Crystal  Symmetry  System  Functional  Remark  Mean electron mass [electron masses]
Rb₂Ag₂ThO₄  #12  -  AM05  -  0.59
Mg₅HgSe₄Te₂  #156  -  LDA  -  0.11
Sr2Sc2O5  P4/mmm  -  SCAN+rVV10  -  0.75
Zn₆S₃Se₂Te  #115  -  PBEsol  -  0.13
Ge4STe3  C2/m  -  r²SCAN  doubtful: the gap is so narrow that the bands may be inverted  0.05
B₂Se₂ClF  #38  -  r2SCAN+D4  doubtful  0.64
Ag₂ScAlO₄  #164  1/1 superlattice  SCAN  -  0.51
LiCaScF₆  #174  -  PBEsol  doubtful  4.37